HISS predicts that Sc2YAl2N5 [R3m] (-1.5% biaxial strain in the (0001) plane) has a computed E<sub>g</sub> of 1.67 eV.